Calculated properties

Within DFT (r2SCAN), an O atom (bonded to 2 In and 2 Ga; 3.26 Å from the defect) at interstitial H (charge +1; as a hydroxyl; nearest metals Zn at 2.4 Å, Zn at 2.4 Å, Zn at 2.4 Å, Ga at 2.4 Å and In at 2.7 Å) in amorphous InGaZnO4 with a low mass density of 5.53 g cm⁻³ (remark: such values missed their lab check; a learned potential made the glass) is found to have a ¹⁷O quadrupolar coupling constant C_Q of 3.26 MHz and an EFG tensor asymmetry of 0.24.